Computed values

With GGA-PBEsol, we obtain for MgAgZn2Te4 [Ama2] (remark: without LO-TO splitting) a top optical phonon of 250 cm⁻¹.